DFT results

We ran SCAN+rVV10 on the neutral zinc vacancy (site 1 of 2) in MgO8Si2Zn3 in C2 (28-atom cell) and found that its net spin moment of the cell is 2 μB and its largest spin moment on one atom is 0.246 μB.

When Na substituting for Ca (site 3 of 3) in breyite (CaSiO3) in P-1 (1 in 6) is calculated with r²SCAN+D3(BJ)-ATM, the net spin moment of the cell is 1 μB and the largest spin moment on one atom is 0.410 μB.

We ran WC on a neutral Si vacancy (site 6 of 6) in SnGe3Si6 in Cm (30-atom cell) (remark: doubtful) and found that its net spin moment of the cell is 0.489 μB and its largest spin moment on one atom is 0.033 μB.

When Sn substituting for Bi (site 3 of 4) in BiBr in P-1 (1 in 16) is calculated with MVS, the net spin moment of the cell is 0.969 μB and the largest spin moment on one atom is 0.244 μB.

We ran PBEsol on indium-site titanium in AsGa2In2P3 in Amm2 (1 in 8) and found that its net spin moment of the cell is 1 μB and its largest spin moment on one atom is 0.663 μB.

When phosphorus-site germanium (site 2 of 2) in AlAs4Ga5P2 in P3m1 (1 in 8) is calculated with r²SCAN+D3(BJ) (remark: doubtful: the moment doesn't fit the electron count, so bands are partly filled on this k-mesh), the net spin moment of the cell is 0.556 μB and the largest spin moment on one atom is 0.083 μB.

When barium-site lanthanum in BaFS in C2/m (1 in 8) is calculated with r2SCAN, the net spin moment of the cell is 1 μB and the largest spin moment on one atom is 0.423 μB.

When the neutral oxygen vacancy in B2CoO6Tl in R-3 (30-atom cell) is calculated with r2SCAN, the net spin moment of the cell is 10 μB and the largest spin moment on one atom is 2.891 μB.

We ran PBEsol on a neutral hydrogen interstitial in C2CsO2 in C2/m (40-atom cell) and found that its net spin moment of the cell is 1 μB and its largest spin moment on one atom is 0.179 μB.

When neutral antisite bismuth on the thallium sublattice (site 1 of 2) in BiScSe4Tl2 in P2/m (32-atom cell) is calculated with PBEsol (remark: doubtful), the net spin moment of the cell is 0.167 μB and the largest spin moment on one atom is 0.048 μB.

When carbon-site zinc (2-fold site) in C3Mg2 in Pnnm (1 in 24) is calculated with LDA (remark: doubtful: the moment doesn't fit the electron count, so bands are partly filled on this k-mesh), the net spin moment of the cell is 1.391 μB and the largest spin moment on one atom is 0.152 μB.

When a neutral Cr-on-Tl antisite in Tl2Cr2PbO8 in R-3m (26-atom cell) is calculated with PBEsol, the net spin moment of the cell is 5 μB and the largest spin moment on one atom is 2.415 μB.

We ran MS-PBEl on oxygen-site carbon in ceria (CeO2) in Fm-3m (1 in 32) and found that its net spin moment of the cell is 2 μB and its largest spin moment on one atom is 0.769 μB.

We ran r2SCAN on Au substituting for Fe in Cs4FeO3 in P-1 (1 in 4) and found that its net spin moment of the cell is 11 μB and its largest spin moment on one atom is 3.267 μB.

We ran PBEsol on the neutral cesium vacancy in AuCsSe2Zn in C2/m (30-atom cell) (remark: doubtful) and found that its net spin moment of the cell is 0.183 μB and its largest spin moment on one atom is 0.019 μB.

We ran r2SCAN on the neutral nitrogen vacancy (site 1 of 2) in beta-N4Si3 (28-atom cell) and found that its net spin moment of the cell is 0.999 μB and its largest spin moment on one atom is 0.111 μB.

When cobalt-site rhodium in CoCuO3 in R-3 (1 in 8) is calculated with r2SCAN (remark: doubtful: the cells may be in different spin or electronic states, so their differences needn't come from the stated change), the net spin moment of the cell is 15.96 μB.

When ruthenium-site zinc in Ba2LaO6Ru in R-3 (1 in 4) is calculated with r²SCAN+rVV10 (remark: not the ground state; doubtful), the net spin moment of the cell is 8.074 μB.

We ran PBEsol on iron-site cobalt in CsF4Fe in Pbcm (12.5% Co) (remark: not the ground state; doubtful: the moment doesn't fit the electron count, so bands are partly filled on this k-mesh) and found that its net spin moment of the cell is 38.63 μB and its largest spin moment on one atom is 4.001 μB.

When the neutral hydrogen vacancy (next to 6 Rb) in H4KRb3 in Pm-3m (32-atom cell) is calculated with WC, the net spin moment of the cell is 1 μB and the largest spin moment on one atom is 0.133 μB.

We ran SCAN on oxygen-site silicon in Li2O in Fm-3m (1 in 16) and found that its net spin moment of the cell is 2 μB and its largest spin moment on one atom is 0.506 μB.

We ran CAM-B3LYP on Ag substituting for Ge in K2MnGeF6 in R-3 (1 in 4) and found that its net spin moment of the cell is 19 μB and its largest spin moment on one atom is 4.365 μB.

When tantalum-site chromium in rhombohedral Ba2BiO6Ta (1 in 4) is calculated with WC, the net spin moment of the cell is 1.008 μB and the largest spin moment on one atom is 1.132 μB.

When oxygen-site phosphorus (site 3 of 7) in GeLa2O9Zr2 in C2/m (1 in 18) is calculated with r2SCAN, the net spin moment of the cell is 1 μB and the largest spin moment on one atom is 0.406 μB.